Task: estimate the bond-order (force field) result for the (11-20) wurtzite GaAs surface (space group P63mc) (8.0 Å thick).
Answer: surface energy σ 1.08 J/m2
Experiment gives GaAs (F-43m) a surface energy of 0.73 J/m² (single crystal, (110) face, indentation bend fracture).

Task: estimate the PET-OMat-S (machine-learned potential) result for the (1 0 0) orthorhombic ordered RhGe0.5Si0.5 surface (space group Pmn21) (8.0 Å thick).
Answer: surface energy σ 1.47 J/m2

Q: What does PET-OMat-S (machine-learned potential) give for the (0001) rhombohedral ordered W0.75Mo0.25 surface (space group R-3m) (3.7 Å thick)?
A: The surface energy σ is 3.22 J/m2.

Task: estimate the r2SCAN result for the (110) surface of Ta2TiC3 (space group I4/mmm) (8.8 Å film) (remark: doubtful: it includes the strain energy of another functional's geometry).
Answer: surface energy σ 1.60 J/m2

Task: estimate the PET-OMat-S (machine-learned potential) result for the (10-10) 4H-ZnS surface (6.7 Å thick).
Answer: surface energy σ 0.46 J/m2

Q: What does PET-OMat-S (machine-learned potential) give for the (0 1 0) orthorhombic HfSnO4 surface (space group Cmmm) (3.5 Å thick)?
A: The surface energy σ is 1.88 J/m2.

Q: What does r2SCAN give for the (0 1 0) monoclinic ordered In0.2Ga0.8P0.6As0.4 surface (space group Cm) (7.9 Å thick) (remark: doubtful: it includes the strain energy of another functional's geometry)?
A: The surface energy σ is 0.74 J/m2.

Task: estimate the PBE result for the (1 0 0) tetragonal LaNiBP surface (space group P4/nmm) (12.1 Å thick) (remark: doubtful: it includes the strain energy of another functional's geometry).
Answer: surface energy σ 1.13 J/m2

Q: What does PW91 give for the (0 0 1) theta-CuGa2 surface (space group P4/mmm) (11.5 Å thick) (remark: doubtful: it includes the strain energy of another functional's geometry)?
A: The surface energy σ is 0.77 J/m2.

Q: What does rSCAN give for the (11-20) trigonal SrGaSiH surface (space group P3m1) (4.2 Å thick) (remark: doubtful: it includes the strain energy of another functional's geometry)?
A: The surface energy σ is 0.86 J/m2.

Task: estimate the r2SCAN result for the (0 0 1) monoclinic CoNiGeSi surface (space group P21/m) (5.8 Å thick) (remark: doubtful: it includes the strain energy of another functional's geometry).
Answer: surface energy σ 1.82 J/m2

Task: estimate the PET-OMAD-S (machine-learned potential) result for the (11-20) hexagonal Nb2CN surface (space group P-6m2) (6.0 Å thick).
Answer: surface energy σ 2.72 J/m2